| Compound | Symmetry | System | Method | Remark | Result |
|---|---|---|---|---|---|
| Ge1 Sb2 Se2 Te2 | #160 | neutral V_Se (next to 3 Sb), 28-atom cell | HSE06@PBE | - | computed energy gap between occupied and unoccupied states 0.101 eV |
| Al1 In2 N3 | #156 | C_N (site 1 of 6), 16.7% C | HSE06 hybrid DFT | - | computed energy gap between occupied and unoccupied states 0.000 eV |
| In3GaSe3S | P3m1 | Ge substituting for Ga, 1 in 4 | r²SCAN+D3(BJ) | - | computed energy gap between occupied and unoccupied states 0.000 eV |
| ordered Mg0.25Zn0.75O | #156 | Cu_Mg, 1 in 4 | HSE06 hybrid DFT | - | computed energy gap between occupied and unoccupied states 2.773 eV; total spin moment per cell 1 Bohr magnetons; largest local spin magnetic moment μ_spin 0.780 Bohr magnetons |
| Ge7 Si5 | #156 | neutral V_Ge (site 2 of 7), 48-atom cell | GGA-PBEsol | doubtful: the moment doesn't fit the electron count, so bands are partly filled on this k-mesh | computed energy gap between occupied and unoccupied states 0.000 eV |
| monoclinic cadmium orthotellurate | - | N_O (site 2 of 3), 8.33% N | mBJ | - | computed energy gap between occupied and unoccupied states 2.311 eV |
| As3 Ga6 P1 Sb2 | #1 | - | PBEsol+D3(BJ) | - | computed energy gap between occupied and unoccupied states 0.028 eV |
| ordered WS1.5Te0.5 | #164 | In_W (next to 6 S), 25% In | HSE06 hybrid DFT | - | computed energy gap between occupied and unoccupied states 0.000 eV |